Calculated properties

Q: What does rev-vdW-DF2 give for the fragmentation of an adsorbed star-shaped C4 cluster into adsorbed CCC and a carbon adatom on iridium (111) (star-C4: three bare carbon atoms around a fourth)?
A: The d_TS(C–C) of the breaking bond is 2.31 Å, the absolute value of the transition-state imaginary frequency, frozen slab is 215 1/cm, the Bader charge on the adsorbate in the transition state (net) is -1.14 e and the zero-point energy correction to the forward activation energy is -0.07 eV.

Task: estimate the DFT (r2SCAN) result for the F-for-O substitution in amorphous In-Zn oxide with 2 In to every 1 Zn (fluorine incorporated as fluoride, binding three indium atoms at 2.26, 2.33 and 2.34 Å, defect charge +1) (remark: a learned potential made the glass).
Answer: highest harmonic LVM wavenumber of the defect in a rigid host 289 1/cm and Bader charge of that F -0.81 e

Task: estimate the ωB97M-V//ωB97X-D3(BJ) result for the gas-phase dissociative electron attachment e⁻ + ZnEt(OMe) → ZnEt + OCH3⁻ (remark: not checked against measurements).
Answer: thermodynamic energy threshold E_thr at 0 K 2.15 eV

Task: estimate the ωB97M-V/SMD//B3LYP-D4 result for the aqueous cleavage of the Si-N bond of SiCl(OH)2-NHSiH3 (a cluster model of nitride with leftover Cl) by acid hydrolysis with H3O⁺ (3 further explicit waters, etchant at 1 mol/L, an alternative to the lowest path found, associative path) (remark: this method missed its lab check; ωB97M-V's Si-N barriers are far below those from measured etch rates).
Answer: activation free energy at 25 °C (largest rise from the reactants or any earlier minimum) 65.8 kJ mol⁻¹

Task: estimate the r2SCAN + Boltzmann transport result for thin IrO2 layer, melted and quenched, on top of an fcc-Ir(111) surface (41 atoms/nm² layer, averaged over 2 samples, 102 Å² surface cell) (remark: this method missed its lab check; a learned potential made the layer).
Answer: fraction of drift momentum lost in surface scattering, 1 - p (0 if specular) 0.822 and resistivity size-effect coefficient per surface, Δρ × t, thick-film limit 4.82 μΩ cm nm

Q: What does DFT (r2SCAN) give for an O atom (bonded to 1 Ga and 2 Zn; 3.30 Å from the defect) at an O vacancy (charge 0; the missing O was bonded to 1 In and 3 Zn; nearest metals In at 1.4 Å, Zn at 1.7 Å, Zn at 2.1 Å, Zn at 2.4 Å and Ga at 3.7 Å) in amorphous InGaZnO4 quenched at 270 K/ps (remark: not checked against measurements; a learned potential made the glass; with the core hole its sign may differ)?
A: The initial-state chemical shift of the O 1s binding energy from its mean in the defect-free film is -0.02 eV and the defect-induced initial-state shift in the O 1s binding energy of the same atom is 0.12 eV.

Task: estimate the r2SCAN on HSE06 geometries result for interstitial H in tetragonal HfSiO4 (hafnium silicate) (I41/amd, tetragonal) (charge 0, spin 1/2, about C2 symmetry, nucleus: Si with 4 O at 1.63 to 1.64 Å, 1.91 Å from the atom with the most spin, mean of 2 alike) (remark: this charge is never the stable one).
Answer: local spin population from Voronoi analysis 0.000 electrons

Task: estimate the one-shot HSE06 on r2SCAN+rVV10 orbitals and geometries result for a free-standing (100) film of 4 cation layers cut from rock salt (Fm-3m) AlN (bare) (remark: not checked against measurements).
Answer: surface energy γ (mean of both faces) 1.5 J/m^2, relative energy (bulk P63mc wurtzite taken as zero) 691.7 meV per cation and energy of the crystal that it was cut from relative to the bulk wurtzite (P63mc) phase 314.4 meV per cation